{"compound": "ordered PtS₁.₅Se₀.₅", "system": "neutral missing sulfur atom (site 1 of 3) in a sheet, 36-atom cell, from the pure elements", "method": "WC", "remark": "doubtful: it includes the strain energy of another functional's geometry", "formation energy [eV]": 2.15}
{"compound": "Hf₅Si₃", "space_group": "P6₃/mcm", "system": "lithium incorporated on the silicon sublattice, 1 in 12", "method": "DFT-r2SCAN", "lattice parameter a [angstrom]": 7.863, "c-axis lattice parameter [angstrom]": 5.507, "avg. dopant–NN distance (11 neighbors) [angstrom]": 2.895, "volume change per atom [%]": 0.450}
{"compound": "UPt₃ (0001) surface", "space_group": "P6₃/mmc", "system": "5.0 Å film", "method": "DFT (LDA)", "remark": "doubtful: it includes the strain energy of another functional's geometry", "surface formation energy [J m-2]": 1.70}
{"compound": "Mg₅PtZn₄", "space_group": "P4/mmm", "system": "aluminum incorporated on the magnesium sublattice (next to 6 Mg and 8 Zn), 1 in 20", "method": "rev-vdW-DF2", "remark": "doubtful", "DOS near E_F (about ±0.4 eV) [states/eV per atom]": 0.288}
{"compound": "TaCo₇", "space_group": "Fm3̄m", "system": "hafnium incorporated on the tantalum sublattice, 1 in 4", "method": "DFT-PBEsol", "DOS near E_F (about ±0.4 eV) [states/eV per atom]": 1.203, "spin polarization near the Fermi level [%]": -42.35, "net spin magnetization integrated over the cell [μB]": 34.43, "maximum site-projected spin moment [μB]": 1.785}
{"compound": "Au₄Ag₃In₂", "space_group": "C2/m", "method": "r²SCAN+SOC", "ΔE_f [eV/atom]": -0.13}
{"compound": "ZrB2", "system": "(10-11) film, about 13 Å thick, with Hf for the outermost Zr", "method": "DFT-r2SCAN", "DOS near E_F (about ±0.2 eV) [states/eV per atom]": 0.192}
{"compound": "LaTiAlGe₂", "space_group": "I4̄m2", "method": "DFT (LDA)", "remark": "doubtful: it includes the strain energy of another functional's geometry", "ΔE_f [eV/atom]": -0.66}
{"compound": "Mg₂GaBiN₄", "space_group": "Pmc2₁", "method": "DFT-PBEsol", "bulk modulus [GPa]": 124}
{"compound": "Hf4ZrC2N3", "space_group": "C2/m", "method": "PET-OMAD-S (machine-learned potential)", "ΔE_f [eV/atom]": -1.63}
{"compound": "PbCd3Se2Te2", "space_group": "Amm2", "system": "(010) surface, 5.0 Å film", "method": "DFT-PBEsol", "EA [eV]": 4.24}
{"compound": "Pd6AgSb", "space_group": "P4/mmm", "system": "Li substituting for Ag, 1 in 4", "method": "DFT-HSE06", "substitutional energy [eV]": -0.90}
{"compound": "LaY2Cu2Al7", "space_group": "C2/m", "system": "neutral La-on-Cu antisite, 36-atom cell, from the pure elements", "method": "SG4", "remark": "doubtful: it includes the strain energy of another functional's geometry", "formation energy [eV]": 2.84}
{"compound": "Zr₅Ti₂N₇", "space_group": "I4/mmm", "method": "r²SCAN+SOC", "DOS near E_F (about ±0.4 eV) [states/eV per atom]": 0.385}
{"compound": "Y₃Sb₂S (101̄0) surface", "space_group": "P3̄m1", "system": "14.4 Å film", "method": "DFT-PBEsol", "work function [eV]": 3.44}
{"compound": "Ba₂Rh (112̄0) surface", "space_group": "P3̄m1", "system": "11.1 Å film", "method": "DFT-PBEsol", "DOS near E_F (about ±0.2 eV) [states/eV per atom]": 0.931}